First-principles data

1. Y₅ZrN₆ (yttrium zirconium nitride) (#12): r2SCAN elastic stiffness C11 368 GPa, elastic stiffness C12 92.4 GPa, elastic stiffness C13 93.4 GPa, elastic stiffness C22 367 GPa, elastic stiffness C23 93.1 GPa, elastic stiffness C33 368 GPa
2. Fe4Co (Fmmm): r2SCAN elastic stiffness C11 260 GPa, elastic stiffness C12 150 GPa, elastic stiffness C13 156 GPa, elastic stiffness C22 316 GPa, elastic stiffness C23 87.2 GPa, elastic stiffness C33 331 GPa
3. Ag-Zn-Ga compound Ag₄ZnGa₇ (#164): r2SCAN elastic stiffness C11 90.9 GPa, elastic stiffness C12 73.3 GPa, elastic stiffness C13 59.7 GPa, elastic stiffness C33 169 GPa, elastic stiffness C44 31.7 GPa, elastic stiffness C14 -7.4 GPa
4. Sc3Zr2N4 (C2/m): r2SCAN elastic stiffness C46 10.2 GPa
5. Sr-In-Bi compound SrIn₂Bi (#123): r²SCAN+rVV10 elastic stiffness C11 60.5 GPa, elastic stiffness C12 34.3 GPa, elastic stiffness C13 26.0 GPa, elastic stiffness C33 53.9 GPa, elastic stiffness C44 21.2 GPa, elastic stiffness C66 19.1 GPa
6. V₂MgO₂F₆ (#1): r²SCAN+U elastic stiffness C44 22.1 GPa, elastic stiffness C55 21.1 GPa, elastic stiffness C66 52.1 GPa, elastic stiffness C14 -3.8 GPa, elastic stiffness C15 -7.0 GPa, elastic stiffness C16 -9.2 GPa
7. La-Zn-Sn compound La₂Zn₂Sn (#65): r2SCAN elastic stiffness C11 113 GPa, elastic stiffness C12 32.1 GPa, elastic stiffness C13 51.5 GPa, elastic stiffness C22 118 GPa, elastic stiffness C23 36.7 GPa, elastic stiffness C33 84.3 GPa
8. V₂FeB₂ (vanadium iron boride) (#71): r2SCAN elastic stiffness C44 164 GPa, elastic stiffness C55 232 GPa, elastic stiffness C66 245 GPa